HSE06 predicts that substitutional Cr on the Ga site (Cr_Ga) in monoclinic Ga2O3 (lowest formation energy configuration for each q) (remark: not checked against measurements) has a (+/0) donor level above the valence band of 1.20 eV, a pressure derivative of the (+1/0) level position above the valence-band maximum of 15 meV/GPa and a pressure coefficient of E_C − ε(+1/0) of 31 meV/GPa.
DD-r²SCAN gives substitutional Rh on the Si site (Rh_Si) in beta-Si3N4 (lowest formation energy configuration for each q) (remark: not checked against measurements) a (+/0) donor level above the valence band of 1.53 eV, a pressure derivative of the (+1/0) level position above the valence-band maximum of 4 meV/GPa and a pressure coefficient of E_C − ε(+1/0) of 11 meV/GPa.
r²SCAN with HSE06 band edges + a polaron self-interaction correction gives a H interstitial defect (H_i) in ceria (CeO2) (Fm-3m) (remark: r2SCAN misplaces the host's 4f levels; a charge may not be stable; the host's gap may be too narrow; not checked against measurements) a (+/0) donor level above the valence band of 3.11 eV and a (+/0) donor level below the conduction band of 0.51 eV.
DD-r²SCAN predicts that a carbon divacancy (v_C–v_C) in 4H-SiC (both on k sites of C, spin moment 1 μB in charge state +1 and 0 μB in charge state 0) has a (+/0) donor level above the valence band of 1.85 eV and a (+/0) donor level below the conduction band of 1.66 eV.
In the lab, Ge (Fd-3m) shows a defect level above the valence band of 0.083 eV (for Co, donor, D+ state, Hall) and a defect level below the conduction band of 0.57 eV (for Co, donor). HSE06 gives Co on a lattice site (Co_Ge) in Ge (μ_tot(q = +1) = 0 μB, μ_tot(q = 0) = 1 μB) (remark: may be a broken-symmetry spin state; one charge would lose its carrier to a band; this level is far from its measurements) a (+/0) donor level above the valence band of -0.24 eV and a (+/0) donor level below the conduction band of 1.03 eV.
PBEsol on r²SCAN geometries gives an extra Zn atom in organosilicate glass (SiCOH) with one methyl group to three Si (mean over cells' lowest sites) (remark: not checked against measurements; the glass is a bond-switching model) a (2+/0) transition level above the valence band of 1.86 eV.
r²SCAN+rVV10 gives a single Ti atom adsorbed on free-standing puckered GeS monolayer (remark: the same atoms are lower as another defect; such values missed their lab check) a (0/−) acceptor level above the valence band of 2.06 eV, a (0/−) acceptor level below the conduction band of -0.08 eV and a position of the 0/-1 defect transition level relative to E_vac of -3.28 eV.
r²SCAN+rVV10 with HSE06 band edges + a hydrogenic model with r²SCAN's band mass gives a Na interstitial defect (Na_i) in 2H-MoS2 (remark: a lower state may be missing) a (+/0) donor level above the valence band of 1.39 eV and a (+/0) donor level below the conduction band of 0.09 eV.